We ran r2SCAN meta-GGA on Ga3Mn2Ti3 [P-62m] and found that its average net Bader charge per Ti atom is 1.15 e, its average net Bader charge per Mn atom is -0.75 e and its average net Bader charge per Ga atom is -0.65 e. When LaIrSn2 [Cmcm] is calculated with r2SCAN meta-GGA, the average net Bader charge per La atom is 1.57 e, the average net Bader charge per Ir atom is -1.55 e and the average net Bader charge per Sn atom is -0.01 e. We ran r2SCAN meta-GGA on CoSr3ON2 [P4/mmm] and found that its average net Bader charge per Sr atom is 1.48 e, its average net Bader charge per Co atom is 0.41 e, its average net Bader charge per O atom is -1.53 e and its average net Bader charge per N atom is -1.66 e. We ran r2SCAN meta-GGA on CuCaAs2 [Pnma] and found that its average net Bader charge per Ca atom is 1.42 e, its average net Bader charge per Cu atom is 0.14 e and its average net Bader charge per As atom is -0.78 e. When C7H6BNO3 [P21/c] is calculated with r2SCAN+rVV10, the average net Bader charge per C atom is 0.09 e, the average net Bader charge per H atom is 0.25 e, the average net Bader charge per B atom is 2.29 e, the average net Bader charge per O atom is -1.22 e and the average net Bader charge per N atom is -0.74 e. When Mo3ThRb2O12 [C2/c] is calculated with r2SCAN meta-GGA, the average net Bader charge per Rb atom is 0.90 e, the average net Bader charge per Th atom is 2.89 e, the average net Bader charge per Mo atom is 2.72 e and the average net Bader charge per O atom is -1.07 e. When C28H24Cl2CuN16O8 [P-1] is calculated with r2SCAN+rVV10, the average net Bader charge per Cu atom is 1.18 e, the average net Bader charge per C atom is 0.27 e, the average net Bader charge per O atom is -1.05 e, the average net Bader charge per N atom is -0.58 e, the average net Bader charge per H atom is 0.11 e and the average net Bader charge per Cl atom is 3.29 e. When SrAs2 [Pnma] is calculated with r2SCAN+rVV10, the average net Bader charge per Sr atom is 1.39 e and the average net Bader charge per As atom is -0.70 e. When MnCo10B3 [Fm-3m] is calculated with r2SCAN meta-GGA, the average net Bader charge per Mn atom is 0.67 e, the average net Bader charge per Co atom is 0.09 e and the average net Bader charge per B atom is -0.52 e. We ran r2SCAN meta-GGA on BaZr5N7 [Cmcm] and found that its average net Bader charge per Ba atom is 1.39 e, its average net Bader charge per Zr atom is 2.24 e and its average net Bader charge per N atom is -1.80 e. We ran r2SCAN+rVV10 on GaY3S [Cmcm] and found that its average net Bader charge per Y atom is 1.37 e, its average net Bader charge per Ga atom is -2.28 e and its average net Bader charge per S atom is -1.83 e. We ran r2SCAN+U on MgNiMoO9P2 [Pnma] and found that its average net Bader charge per Mg atom is 1.81 e, its average net Bader charge per Ni atom is 1.39 e, its average net Bader charge per Mo atom is 2.41 e, its average net Bader charge per P atom is 3.89 e and its average net Bader charge per O atom is -1.49 e. We ran r2SCAN meta-GGA on In3Ag3Y2Ca [Amm2] and found that its average net Bader charge per Ca atom is 1.37 e, its average net Bader charge per Y atom is 1.64 e, its average net Bader charge per Ag atom is -1.13 e and its average net Bader charge per In atom is -0.42 e. We ran r2SCAN+U on Fe12O13 [P1] and found that its average net Bader charge per Fe atom is 1.50 e and its average net Bader charge per O atom is -1.39 e. When Rh6MnSiAs3 [P-6m2] is calculated with r2SCAN meta-GGA, the average net Bader charge per Mn atom is 1.05 e, the average net Bader charge per Rh atom is -0.29 e, the average net Bader charge per Si atom is 0.82 e and the average net Bader charge per As atom is -0.04 e. When Ga3La2Ge2 [C2/m] is calculated with r2SCAN meta-GGA, the average net Bader charge per La atom is 1.45 e, the average net Bader charge per Ga atom is -0.33 e and the average net Bader charge per Ge atom is -0.95 e. When TiCuKS3 [P21/m] is calculated with r2SCAN meta-GGA, the average net Bader charge per K atom is 0.83 e, the average net Bader charge per Cu atom is 0.46 e, the average net Bader charge per Ti atom is 1.86 e and the average net Bader charge per S atom is -1.05 e. When TiTaSe [P4/nmm] is calculated with r2SCAN+rVV10, the average net Bader charge per Ti atom is 1.20 e, the average net Bader charge per Ta atom is -0.08 e and the average net Bader charge per Se atom is -1.11 e. When InNi5V [P4/mmm] is calculated with r2SCAN meta-GGA, the average net Bader charge per V atom is 1.16 e, the average net Bader charge per Ni atom is -0.30 e and the average net Bader charge per In atom is 0.36 e. We ran r2SCAN+rVV10 on C10H18 [P21/c] and found that its average net Bader charge per C atom is -0.02 e and its average net Bader charge per H atom is 0.01 e. When AlGaPdSr [R3m] is calculated with r2SCAN meta-GGA, the average net Bader charge per Sr atom is 1.36 e, the average net Bader charge per Pd atom is -1.93 e, the average net Bader charge per Ga atom is -0.45 e and the average net Bader charge per Al atom is 1.02 e. We ran r2SCAN meta-GGA on Ga3Mg5 [Cmmm] and found that its average net Bader charge per Mg atom is 1.42 e and its average net Bader charge per Ga atom is -2.37 e. When Au7Sr2Sb [P-4m2] is calculated with r2SCAN meta-GGA, the average net Bader charge per Sr atom is 1.50 e, the average net Bader charge per Au atom is -0.47 e and the average net Bader charge per Sb atom is 0.30 e. When NbSrSbO6 [P-31c] is calculated with r2SCAN meta-GGA, the average net Bader charge per Sr atom is 1.72 e, the average net Bader charge per Nb atom is 2.88 e, the average net Bader charge per Sb atom is 3.07 e and the average net Bader charge per O atom is -1.28 e. We ran r2SCAN meta-GGA on Ca3Sr5 [P4/mmm] and found that its average net Bader charge per Sr atom is 0.55 e and its average net Bader charge per Ca atom is -0.92 e. When SrCuF6 [R-3m] is calculated with r2SCAN meta-GGA, the average net Bader charge per Sr atom is 1.78 e, the average net Bader charge per Cu atom is 1.82 e and the average net Bader charge per F atom is -0.60 e. When Sr2Ag2SeSF2 [P4mm] is calculated with r2SCAN meta-GGA, the average net Bader charge per Ag atom is 0.27 e, the average net Bader charge per Sr atom is 1.64 e, the average net Bader charge per Se atom is -1.01 e, the average net Bader charge per S atom is -1.08 e and the average net Bader charge per F atom is -0.86 e. When NaCl-type hafnium(IV) carbide is calculated with r2SCAN meta-GGA, the average net Bader charge per Hf atom is 2.07 e and the average net Bader charge per C atom is -2.07 e. We ran r2SCAN meta-GGA on ZrMn2 [R-3m] and found that its average net Bader charge per Zr atom is 1.15 e and its average net Bader charge per Mn atom is -0.57 e. When IrNiYb [Imma] is calculated with r2SCAN meta-GGA, the average net Bader charge per Yb atom is 1.39 e, the average net Bader charge per Ni atom is -0.27 e and the average net Bader charge per Ir atom is -1.12 e. When KMnHfS3 [Cmcm] is calculated with r2SCAN meta-GGA, the average net Bader charge per K atom is 0.84 e, the average net Bader charge per Mn atom is 0.98 e, the average net Bader charge per Hf atom is 2.05 e and the average net Bader charge per S atom is -1.29 e. When In4Rh4Ca3 [I-43m] is calculated with r2SCAN meta-GGA, the average net Bader charge per Ca atom is 1.41 e, the average net Bader charge per Rh atom is -0.93 e and the average net Bader charge per In atom is -0.13 e.